Task: estimate the r2SCAN+rVV10 result for KLaUS₄ [Imma].
Answer: magnitude of m_s(U) with SOC 1.80 Bohr magnetons